Simulation summary

Q: What does r2SCAN give for Nb3VPt4Si4 (space group Pm)?
A: The mean distance between the vanadium site and the 13 closest atoms is 2.879 Å.